[DFT (PBE)] TiNb2N3 (P-3m1, no. 164), on the lattice of HfNb2N3: mean density of states in a window of roughly ±0.2 eV centred on E_F = 0.504 states/eV per atom
[DFT (PBEsol)] hexagonal Ni2In (P63/mmc, no. 194), at 2 GPa (remark: doubtful): mean density of states in a window of roughly ±0.2 eV centred on E_F = 0.647 states/eV per atom
[DFT (PBE)] TiCo (R-3m, no. 166): mean density of states in a window of roughly ±0.2 eV centred on E_F = 1.072 states/eV per atom, Fermi-surface average of v_F = 3.567 10⁵ m/s, energy relative to the P-6m2 phase = -55.54 meV/atom
[DFT (PBE)] CaV2As2 (P-3m1, no. 164), +1.5% biaxial strain in the (0001) plane, other dimensions held: mean density of states in a window of roughly ±0.2 eV centred on E_F = 0.506 states/eV per atom, strain-induced change in total energy = 5.545 meV/atom, average in-plane stress (σ_xx + σ_yy)/2 (tensile > 0) = 3.006 GPa
[DFT (PBE)] TaWC2 (P4/mmm, no. 123): mean density of states in a window of roughly ±0.2 eV centred on E_F = 0.397 states/eV per atom, Fermi-surface average of v_F = 8.343 10⁵ m/s
[DFT (PBE)] MnRhNiSn (F-43m, no. 216): mean density of states in a window of roughly ±0.2 eV centred on E_F = 0.764 states/eV per atom, Fermi-surface average of v_F = 4.042 10⁵ m/s, electron spin polarization in an energy window around E_F = -32.83 %, maximum local spin moment = 3.574 μB
[DFT (PBEsol)] WZrSiGe (Pmm2, no. 25), on the lattice of WTiSiGe: mean density of states in a window of roughly ±0.2 eV centred on E_F = 0.363 states/eV per atom
[DFT (PBEsol)] Hf5CN4 (I4/m): mean density of states in a window of roughly ±0.2 eV centred on E_F = 0.263 states/eV per atom
[r2SCAN meta-GGA] Ti2Ga (P63/mmc, no. 194): mean density of states in a window of roughly ±0.2 eV centred on E_F = 1.081 states/eV per atom
[rev-vdW-DF2] ZnSiN2 (P-6m2), on the lattice of ZnGeN2: mean density of states in a window of roughly ±0.2 eV centred on E_F = 0.360 states/eV per atom, Fermi-surface average of v_F = 3.669 10⁵ m/s
[DFT (PBEsol)] IrPd2Au3 (C2/m, no. 12), -0.8% biaxial strain in the (100) plane: mean density of states in a window of roughly ±0.2 eV centred on E_F = 0.917 states/eV per atom, strain-induced change in total energy = 1.796 meV/atom, average in-plane stress (σ_xx + σ_yy)/2 (tensile > 0) = -2.220 GPa
[DFT (PBEsol)] B2 RhAl (Pm-3m): mean density of states in a window of roughly ±0.2 eV centred on E_F = 0.277 states/eV per atom, Fermi-surface average of v_F = 5.614 10⁵ m/s, G_VRH = 100.1 GPa, aggregate Young's modulus Y (VRH) = 259.6 GPa, elastic stiffness c11 = 314.5 GPa, elastic stiffness c12 = 162.4 GPa
[DFT (PBE)] Fe3CoPtNi (P3m1, no. 156): mean density of states in a window of roughly ±0.2 eV centred on E_F = 0.775 states/eV per atom, electron spin polarization in an energy window around E_F = -46.40 %, maximum local spin moment = 2.690 μB
[LAK] La2PtCdGe2 (P-6m2) (remark: doubtful): mean density of states in a window of roughly ±0.2 eV centred on E_F = 0.334 states/eV per atom
[DFT-LDA] TiTaMo2 (Pmmm, no. 47): mean density of states in a window of roughly ±0.2 eV centred on E_F = 1.098 states/eV per atom, Fermi-surface average of v_F = 4.887 10⁵ m/s
[DFT (PBEsol)] HfTaNbC3 (P3m1, no. 156), -3% uniaxial strain along [0001], other dimensions held: mean density of states in a window of roughly ±0.2 eV centred on E_F = 0.263 states/eV per atom
[r2SCAN meta-GGA] ZnSe (Fm-3m, no. 225): mean density of states in a window of roughly ±0.2 eV centred on E_F = 0.261 states/eV per atom, Fermi-surface average of v_F = 4.357 10⁵ m/s
[DFT-LDA] TaHf4C2N3 (R-3m), +2.4% biaxial strain in the (0001) plane: mean density of states in a window of roughly ±0.2 eV centred on E_F = 0.281 states/eV per atom, strain-induced change in total energy = 21.20 meV/atom, average in-plane stress (σ_xx + σ_yy)/2 (tensile > 0) = 12.53 GPa
[revTPSS] gamma-TiAl (P4/mmm, no. 123): mean density of states in a window of roughly ±0.2 eV centred on E_F = 0.854 states/eV per atom, Fermi-surface average of v_F = 3.886 10⁵ m/s
[GFN1-xTB (tight binding)] NbMoS4 (R3m, no. 160), +0.8% uniaxial strain along [1-100]: mean density of states in a window of roughly ±0.2 eV centred on E_F = 0.751 states/eV per atom, strain-induced change in total energy = 0.446 meV/atom, uniaxial stress (tension positive) = 0.936 GPa
[RPBE] NbCrSe2 (P-6m2, no. 187), -2% biaxial strain in the (10-10) plane (remark: not the ground state): mean density of states in a window of roughly ±0.2 eV centred on E_F = 0.349 states/eV per atom, Fermi-surface average of v_F = 3.738 10⁵ m/s, electron spin polarization in an energy window around E_F = 34.20 %, maximum local spin moment = 3.635 μB
[rev-vdW-DF2] Pb6GaBi (R-3m, no. 166): mean density of states in a window of roughly ±0.2 eV centred on E_F = 0.627 states/eV per atom
[rev-vdW-DF2] MoReS4 (P-6m2, no. 187), at 1.5 GPa: mean density of states in a window of roughly ±0.2 eV centred on E_F = 0.576 states/eV per atom
[DFT (PBE)] AgCuAu2Sn2 (Immm, no. 71), +2% biaxial strain in the (010) plane: mean density of states in a window of roughly ±0.2 eV centred on E_F = 0.368 states/eV per atom, average in-plane stress (σ_xx + σ_yy)/2 (tensile > 0) = 1.436 GPa